DFT results

We ran transition-state theory on ωB97M-V//r2SCAN+rVV10 on the reaction O-ZnMe* + H → O-Zn* + CH4 (ligand's removal by a hydrogen atom; following O-H* + ZnMe2 → O-ZnMe* + CH4; the grafted Zn is bonded to one O of the surface) on α-cristobalite SiO2(101) with 4.9 single Si-OH groups per nm² (1.63 nm² simulation cell) (remark: not checked against measurements) and found that its lg(r/s⁻¹) per free surface site, gas → TS, 1 Torr, 100 °C is -5.0, its lg(r/s⁻¹) per free surface site, gas → TS, 1 Torr, 200 °C is -2.8, its lg(r/s⁻¹) per free surface site, gas → TS, 1 Torr, 300 °C is -1.5 and its lg(r/s⁻¹) per free surface site, gas → TS, 1 Torr, 400 °C is -0.5.